Calculated properties

Q: What does r²SCAN give for diffusion of the interstitial C along the (112)[1-10] symmetric tilt grain boundary in θ-CuAl2 (remark: not checked against measurements; some host atoms leave their sites in the lowest form)?
A: The energy change on moving the defect from bulk CuAl$_2$ to the boundary (negative if energetically favourable) is -0.29 eV.

Task: estimate the DD-PBE0 on HSE06 geometries result for Rh incorporated on the Hf sublattice (RhHf) in m-HfO$_2$ (net charge +1, spin quantum number 1, approx. C1 local symmetry).
Answer: total net spin on hafnium atoms 0.00 electrons, total net spin on oxygen atoms 0.86 electrons and total net spin on rhodium atoms 1.14 electrons

Task: estimate the r²SCAN result for interstitial F in IrSi in Pnma (most stable site, F takes a site of Si and pushes that atom out, F next to 1 Si and 1 Ir, host Si displaced off the lattice sites, F taken from F2 gas) (remark: not checked against measurements).
Answer: solution energy without ZPE correction 0.46 eV and ZPE-corrected solution energy 0.49 eV

Q: What does HSE give for N vacancy in the vicinity of the a-Si$_3$N$_4$/a-Al$_2$O$_3$ interface (at a depth of 5.2 Å in amorphous Si$_3$N$_4$ from interface 2, 3-fold coordinated by Si) (remark: one site in one model; not converged with the cell's size; this method missed its lab check)?
A: The ε(-1/-3) − E$_{VBM}$, a-Si$_3$N$_4$ is 2.71 eV, the energy from the -1/-3 transition level up to the amorphous Si$_3$N$_4$ CBM is 1.74 eV, the ε(-1/-3) − E$_{VBM}$, a-Al$_2$O$_3$ is 4.83 eV and the energy from the -1/-3 transition level up to the amorphous Al$_2$O$_3$ CBM is 0.61 eV.

Task: estimate the DD-PBE0 on HSE06 geometries result for Cd incorporated on the Si sublattice (CdSi) in 4H-SiC (4H polytype, charge 0, spin 1, on the hexagonal site of Si, about Cs symmetry, nucleus: Si with 4 C at 1.86 to 1.89 Å, 1.86 Å from the atom with the most spin).
Answer: net spin within the atom's Voronoi cell 0.010 electrons

Task: estimate the rev-vdW-DF2 result for an ordered monolayer of the phosphonic acid C6H7O3P (R-PO(OH)2 → RPO3* + H2, R = phenyl) on bare Ir(111) surface (5.24 molecules/nm², 2 per cell).
Answer: mean count of surface attachment bonds 3 per molecule and average adsorbate–substrate bond length d(O–Ir) 2.05 Å

Q: What does r²SCAN give for an O atom (bonded to 2 Ga and 1 Zn at 1.83 to 1.90 Å) (the lower in coupling of 2 such) in amorphous Ga-Zn oxide (Ga:Zn = 1:1) (defect-free, quenched sample 8) (remark: such values missed their lab check; a learned potential made the glass; the sign means little, as η is near 1)?
A: The ¹⁷O quadrupolar coupling constant C_Q is -3.48 MHz and the asymmetry parameter η of the electric field gradient tensor is 0.97.

Q: What does PBEsol on HSE06 geometries give for a C–Si defect pair (CB–SiB) in hexagonal BN (at the measured lattice, charge +1, spin 1/2, about C1 symmetry, nucleus: N with 2 B at 1.43 to 1.44 Å and 1 Si at 1.68 Å, 1.68 Å from the atom with the most spin)?
A: The ¹⁴N isotropic hyperfine coupling constant is 16.4 MHz, the nitrogen-14 anisotropic hyperfine parameter (A∥ − a)/2 is 3.59 MHz, the ¹⁴N NQCC is -1.24 MHz and the net spin within the atom's Voronoi cell is 0.067 electrons.

Task: estimate the optB88-vdW//rev-vdW-DF2 result for the reaction Pt(CH3)3(Cp)* + H* → Pt(CH3)3* + CpH* on Si-terminated PtSi(011) (axes b < a < c) precovered with 2.5 H per nm² (1.58 nm² cell) (remark: the same calculation in rev-vdW-DF2 missed its lab check on clean surfaces' barriers; the path may rise further; only an estimate, as no saddle converged).
Answer: transition-state energy relative to the separately adsorbed reactants 1.29 eV

Task: estimate the G0W0@ωB97X-D3(BJ)//ωB97X-D3(BJ) result for gaseous AlH2(NEt2) (name: (diethylamido)dihydridoaluminium).
Answer: negative of the energy of occupied level 1 relative to vacuum, counted from the highest, degenerate levels grouped 8.7 eV

Task: estimate the HSE06 on r²SCAN geometries result for a Ga atom (bonded to 5 O at 1.84 to 2.10 Å) in amorphous In-Ga-Zn-O (In:Ga:Zn = 2:1:2) (defect-free quenched configuration #6) (remark: such values missed their lab check; a learned potential made the glass).
Answer: ⁷¹Ga C_Q -22.6 MHz

Task: estimate the r²SCAN molecular dynamics result for the recoil ejection of TiCl3 from the surface of pristine TiN(100) after an uptake of 16.8 Cl atoms nm⁻² (TiCl$_3$ with 3 Ti-Cl bonds to the surface given 2.662 eV of translational energy straight out along the normal, its Ti starting 1.69 Å under the highest atom, single run in a 0.71 nm² cell at 0 K) (remark: may be off, as the trajectory didn't conserve energy well).
Answer: ΔPE at 30.45 fs 0.63 eV, ΔPE at 66.94 fs 1.41 eV, ΔPE at 131.5 fs 1.89 eV, ΔPE at 235.36 fs 1.70 eV and ΔPE at 330.79 fs 1.97 eV